FeHfNS2 (space group P321) was studied in r²SCAN+rVV10, where its net magnetic moment μ equals 0.00 Bohr magnetons per atom.
MgSbTe (space group R3m) was studied in r²SCAN+rVV10, where its net magnetic moment μ equals 0.00 Bohr magnetons per atom.
Y6Fe3Ni (space group Amm2) was studied in r²SCAN (remark: the magnetic order is undecided), where its net magnetic moment μ equals 0.42 Bohr magnetons per atom.
Within r²SCAN, tetragonal Au₃Fe₃MoSnZn (space group P4mm, tetragonal) (remark: the magnetic order is undecided) is found to have a net magnetic moment μ of 0.91 Bohr magnetons per atom.
Within r²SCAN, IrPtInSb (space group Pmn21) is found to have a net magnetic moment μ of 0.00 Bohr magnetons per atom.
Within r²SCAN+U+rVV10, monoclinic MnFe₃In₄O₁₂ (manganese iron indium oxide) (space group C2/c, monoclinic) is found to have a net magnetic moment μ of 0.00 Bohr magnetons per atom.
hexagonal WO₂ (tungsten oxide) (space group P6₃/mmc, hexagonal) was studied in r²SCAN+rVV10, where its net magnetic moment μ equals 0.00 Bohr magnetons per atom.
orthorhombic CrP (chromium phosphide) (space group Pnma, orthorhombic) was studied in r²SCAN, where its net magnetic moment μ equals 0.00 Bohr magnetons per atom.